compound & space group & system & method & result \\
\hline
Pt₂ZrSe₃Te₃ & P3m1 & - & HSE06+D3(BJ) & atomic volume 22.4 Å³ per atom \\
C₄H₈N₁₀O₈ & P1̄ & - & HSE06+D3(BJ) & computed lowest direct bandgap 3.811 eV \\
MnPt7 & I4/mmm & - & v2-sregTM & magnetic moment 0.63 μB per atom \\
FeMnYGe₂ & I4̄m2 & under biaxial strain of +1.5% in the (001) plane & DFT (LDA) & magnetic moment 0.53 μB per atom \\